Computed values

* LaAuOS (No. 67): vdW-DF2 wavenumber of the lowest-lying optical phonon at the Brillouin zone centre (negative if imaginary) 32.64 cm^-1
* HfTi3Al2 (P-3m1): PBEsol wavenumber of the lowest-lying optical phonon at the Brillouin zone centre (negative if imaginary) 132.4 cm^-1
* InBiO4 (Cmmm), +1.5% biaxial strain in the (001) plane, other dimensions held: r2SCAN ΔE vs. the undeformed cell 5.843 meV/atom, mean in-plane stress (negative in compression) 4.488 GPa
* Ge3As4 (No. 220): PBEsol wavenumber of the lowest-lying optical phonon at the Brillouin zone centre (negative if imaginary) 40.65 cm^-1
* AgCuHgSiSe4 (No. 82): PBEsol atomic volume 23.5 A^3/atom
* KLi6PO6 (R-3m): PBEsol (remark: doubtful: two programs disagree under PBEsol) wavenumber of the lowest-lying optical phonon at the Brillouin zone centre (negative if imaginary) 128.8 cm^-1
* NaAg2BiCl6 (No. 146): evGW@r2SCAN computed bandgap energy 5.50 eV
* AgAu2TeSe3Br (No. 8): LDA (remark: doubtful: it includes the strain energy of another functional's geometry) energy relative to the composition-weighted average of Ag3TeSe3Br and Au3TeSe3Br in their R3m forms -7.652 meV/atom
* In3AlAs2P2 (P3m1): HSE06 computed bandgap energy 1.29 eV
* Sr6SnGeNF (No. 216): SG4 GH 33.22 GPa, isotropic Young's modulus in the Voigt–Reuss–Hill (VRH) scheme 78.26 GPa, elastic stiffness c11 85.01 GPa, elastic stiffness c12 18.23 GPa, elastic stiffness c44 33.11 GPa, Poisson's ratio from the Hill-averaged bulk and shear moduli 0.178
* Y4Se3SCl4 (No. 42): r2SCAN+D3(BJ) computed bandgap energy 2.83 eV
* Ga3AlN4 (Pm): HSE06 atomic volume 11.1 A^3/atom
* ScSbSe (P4/nmm), +4.5% uniaxial strain along [001], other dimensions held: PBEsol (remark: without LO-TO splitting) highest phonon wavenumber at q = 0 (without LO–TO splitting) 259 cm^-1
* VAu3 (No. 129): MS0 (remark: doubtful: it relaxed to a cell whose proportions differ from the given one's by over 8%) atomic volume 16.0 A^3/atom
* Ca2MgTe3 (No. 164): GW (G0W0 from r2SCAN) computed bandgap energy 3.16 eV
* CrCuTe4 (No. 10), with the lattice vectors of CrAuTe4: PBEsol+SOC density of states N(E) averaged over approximately EF ± 0.2 eV 0.390 states/eV per atom, max. atomic spin moment ms 2.965 Bohr magnetons, largest absolute orbital contribution to an atom's magnetic moment 0.003 Bohr magnetons